Calculations on the removal of one surface atom as Cu(g) on initially bare Cu(110), after adsorbing 5.6 I per nm² (0.72 nm² cell) with r2SCAN+rVV10 (remark: not checked against measurements; an upper bound) yield a removal energy at the easiest site found, with any ligands taken from the surface of 4.28 eV. Calculations on the gas-phase ion-pair formation e⁻ + AlCl(NEtMe) → Al(NEtMe)⁺ + Cl⁻ + e⁻ with CCSD(T)//ωB97X-D3(BJ) (remark: not checked against measurements) yield a thermochemical onset at 0 K of 7.59 eV. Calculations on *CH$_3$C(CH$_2$)C(CH$_2$)CH$_2$ → *CH$_2$C(CH$_2$)C(CH$_2$)CH$_2$ + *H on RuAl(100) (Al-terminated) with r2SCAN+rVV10//rev-vdW-DF2 (remark: the same calculation in rev-vdW-DF2 missed its lab check; the barrier may be too low, as DFT didn't follow the whole path) yield a reaction barrier measured from the adsorbed reactant of 1.08 eV. Calculations on the reaction Al(CH3)Cl2* → AlCl2* + CH3* on Co(0001) with harmonic transition-state theory on RPBE//rev-vdW-DF2 (remark: no saddle, as the path falls straight to the products; a reactant or product has no intact minimum) yield a log10 of the reverse rate coefficient in s⁻¹ per surface site at 300 °C, for unit coverages of the reacting species of 8.4. With HSE06-D3(BJ)//r2SCAN+rVV10, we obtain for the reaction Cu(acnac)* + H* (on O) → Cu vacancy holding 1 H + Cu(acnac)(g) (acnac = 4-iminopent-2-en-2-olate) at a top Cu atom (originally bonded to 1 O) on (111)-oriented Cu$_2$O with a clean surface (surface unit cell of 1.24 nm²) (remark: not checked against measurements; its electronic state is in doubt) an energy to desorb the etch product of 3.21 eV. Calculations on off-center substitutional O at the Ni site in nickel monosilicide (space group No. 62) with PBEsol + defect scattering theory (remark: not checked against measurements) yield a direction-averaged residual resistivity per atomic percent in the dilute limit of 21.3 μΩ cm per at.%. With PBE0-D3(BJ)//ωB97X-D3(BJ), we obtain for the gas-phase EI fragmentation MoBr$_3$ + e⁻ → [MoBr$_2$]⁺ + Br + 2e⁻ (remark: not checked against measurements) a thermochemical onset at 0 K of 11.75 eV. With DFT-r2SCAN, we obtain for substitutional calcium on the hafnium site in m-hafnium(IV) oxide a Q$_{Bader}$(Ca), q = 0 of 1.57 e and a Q$_{Bader}$(Ca), q = -2 of 1.56 e. With ωB97M-V//ωB97X-D3(BJ), we obtain for the reaction CH$_3$Br⁺(g) → CH$_2$Br⁺(g) + H(g) (remark: not checked against measurements) an energy change on dissociation at 0 K of 2.53 eV. With DFT-HSE06, we obtain for iron at an interstitial site in t-zirconium(IV) oxide (remark: a lower state may be missing; a further charge may be stable; this method missed its lab check) a maximum stable charge state, q$_{max}$ of 6 e and a minimum stable charge state of 0.00 e. Calculations on Rh(CH$_2$CHCH$_2$)(CO)$_2$_ads + H_ads → Rh(CO)$_2$_ads + CH$_3$CHCH$_2$_ads over MnP-type RhSi(011) with Si termination (cell axes b < a < c) with harmonic transition-state theory on optB88-vdW//rev-vdW-DF2 (remark: the same calculation in rev-vdW-DF2 missed its lab check on barriers; only an estimate, as no saddle converged) yield a log10 of the forward reaction rate per site in s⁻¹ at unit coverages and 200 °C of 10.1, a log10 of the forward reaction rate per site in s⁻¹ at unit coverages and 300 °C of 10.7, a log10 of the forward reaction rate per site in s⁻¹ at unit coverages and 400 °C of 11.1 and a log10 of the reverse rate coefficient in s⁻¹ per surface site at 300 °C, for unit coverages of the reacting species of 5.1. Calculations on the reaction Ru(PhEt)(Et-chd) → Ru(PhEt)* + Et-chd* (Ru(PhEt)(Et-chd) = (1-ethyl-1,4-cyclohexadiene)(ethylbenzene)ruthenium) at a full inhibitor layer of acetylacetone (enol) (bound by Hacac → C5H7O2* + ½ H2; 3.4 per nm²) on bare TiN(100) (1.78 nm² cell, gas at 10 Pa) with transition-state theory on rev-vdW-DF2//r2SCAN+rVV10 (remark: not checked against measurements; a surface atom is drawn up, over an unknown barrier; from a constrained structure, not a true saddle; its electronic state is in doubt; with estimated vibrations) yield a common logarithm of the forward reaction rate coefficient (per second, from the adsorbed state) at 250 °C of -54.3. With transition-state theory on HSE06-D3(BJ)//r2SCAN+rVV10 with a CCSD(T) cluster correction, we obtain for the reaction SiH3CH3(g) → SiH2CH3* + H* (dissociative adsorption) at the two atoms of one dimer (bare Si and bare Si) on otherwise Br-covered Si(001)-2×1 (2.36 nm² cell) (remark: r2SCAN+rVV10 missed its lab check on barriers) a common logarithm of the rate constant in s⁻¹ for the adsorbed reactant to cross the barrier at 800 °C of 10.9 and a common logarithm of the rate constant in s⁻¹ for the adsorbed reactant to cross the barrier at 1000 °C of 11.2. Calculations on a V_O defect in the vicinity of the polar-face 4H-SiC/nitrided SiO$_2$ interface (0.6 Å into the amorphous SiO2 from interface 2, the C face, (000-1), of 4H-SiC against nitrided SiO2, at a site bonded to 1 C + 1 Si) with DFT-HSE06 (remark: one site in one model; this method missed its lab check) yield a Hubbard U of the defect level, U_eff, with q = -1 as the middle charge state of -1.54 eV. Calculations on HCl on the AlN(0001) surface with three F atoms per four top-layer Al (molecular adsorbate, areal density 1.00 nm⁻²) with r2SCAN+rVV10 (remark: not checked against measurements; the slab has an unscreened polarization field; at best metastable, as a reacted form is lower in r2SCAN+rVV10; a bond of the surface opens) yield an adsorption energy E$_{ads}$ (negative = exothermic) of -1.20 eV. With RPBE, we obtain for oxygen at an interstitial site in hafnium monosilicide (space group No. 62) (remark: not checked against measurements) an E$_f$ − E$_f$,min for O sites, Hf-rich limit bounded by zero native defect formation energy of 2.38 eV, an E$_f$ − E$_f$,min for O sites, Si-rich limit bounded by zero native defect formation energy of 0.26 eV and a formation energy relative to the most stable O site, at the midpoint of the chemical potential range of 0.69 eV.